DFT results

## the gas-phase dissociation CF3SF5⁻ → SF5CF2 + F⁻, parent molecule: trifluoromethylsulfur pentafluoride
ωB97M-V//ωB97X-D3(BJ) results
remark: not checked against measurements
dissociation energy at 0 K: 3.39 eV

## sinoite (Si₂N₂O), V(N), net spin 0 μB at charge +1 and 1 μB at charge 0
HISS results
remark: the same atoms are lower as another defect
ΔQ (+1/0): 3.14 amu^½ Å
max. atomic displacement, +1/0: 0.38 angstrom